Calculated properties

crystal, symmetry, system, method, result
B4N2PAs, P3m1, -, WC, density of states within about 0.2 eV of the Fermi energy 0.064 states/eV per atom
Au4PdSc, #12, -, LDA, density of states within about 0.2 eV of the Fermi energy 0.431 states/eV per atom
Ca3Pt4Zn, #139, -, LDA, density of states within about 0.2 eV of the Fermi energy 0.326 states/eV per atom
CuPtTiW, #47, -, HSE06, density of states within about 0.2 eV of the Fermi energy 0.530 states/eV per atom; average vF 5.046 10⁵ m/s
La3Sb2Te, #164, -, PBEsol, density of states within about 0.2 eV of the Fermi energy 0.375 states/eV per atom; VRH shear modulus G 31.15 GPa; polycrystalline Young's modulus (Hill) 79.40 GPa; elastic stiffness coefficient c11 99.52 GPa; elastic stiffness coefficient c12 30.74 GPa; elastic stiffness coefficient c13 46.94 GPa
C2Ge2TaV3, #156, -, HSE06, density of states within about 0.2 eV of the Fermi energy 0.326 states/eV per atom
Co4ScZn, #216, uniaxial [111] strain of +3%, PBEsol+SOC, density of states within about 0.2 eV of the Fermi energy 1.267 states/eV per atom; largest local spin magnetic moment μ_spin 1.327 μ_B; maximum absolute site-resolved orbital moment m_orb 0.116 μ_B
CdN2Si, #119, lattice fixed to that of CdCN2, LAK, density of states within about 0.2 eV of the Fermi energy 0.039 states/eV per atom
CsCl-type CuPd, -, -, SCAN, density of states within about 0.2 eV of the Fermi energy 0.954 states/eV per atom; average vF 3.218 10⁵ m/s
ordered AgSi0.5Sn0.5, #123, -, LDA, density of states within about 0.2 eV of the Fermi energy 0.348 states/eV per atom
AsCdNZr, #166, -, TM, density of states within about 0.2 eV of the Fermi energy 0.167 states/eV per atom
MoNbSi2Y2, #115, -, OFR2, density of states within about 0.2 eV of the Fermi energy 0.477 states/eV per atom; largest local spin magnetic moment μ_spin 0.114 μ_B